Calculated properties

r2SCAN+D3(BJ)+SOC gives Hf2TeSeS8 (P-1) (remark: doubtful: the cell and its end members may not have kept one structure) a mixing energy relative to HfTeS4 and HfSeS4 in the C2/m structure of 4.879 meV/atom.